{"compound": "Pb2STe", "space_group": "R-3m, no. 166", "method": "PET-MAD-S 1.6 (machine-learned potential)", "average volume per atom [Å³/atom]": 30.8}
{"compound": "Pt2ZnSn", "space_group": "F-43m, no. 216", "system": "P = 16 GPa", "method": "DFT (r2SCAN)", "average volume per atom [Å³/atom]": 15.3}
{"compound": "SnSi5Ge6", "space_group": "C2", "system": "-1% biaxial strain in the (010) plane", "method": "HSE06@PBE", "computed bandgap [eV]": 0.88}
{"compound": "Ga2AlBN4", "space_group": "Cm, no. 8", "method": "DFT-PBEsol", "hole conductivity effective mass (directional harmonic mean) [m0]": 0.704}
{"compound": "V2FeAu", "space_group": "P4/mmm, no. 123", "method": "PET-OMat-S (machine-learned potential)", "elastic stiffness constant C44 [GPa]": 62.56, "ν (Hill average)": 0.408}
{"compound": "SiO2", "space_group": "Imma, no. 74", "system": "(100) biaxial strain, ε = +1.6%", "method": "non-SCC DFTB (tight binding)", "elastic strain energy [meV atom⁻¹]": 5.362, "average in-plane stress (σxx + σyy)/2 (tensile > 0) [GPa]": 3.048}
{"compound": "HfWO5", "space_group": "I4mm, no. 107", "method": "vdW-DF", "remark": "doubtful", "hole conductivity effective mass (directional harmonic mean) [m0]": 1.682}
{"compound": "LaAgGa3", "space_group": "I-4m2, no. 119", "method": "PET-MAD-S 1.6 (machine-learned potential)", "formation energy per atom [eV atom⁻¹]": -0.58}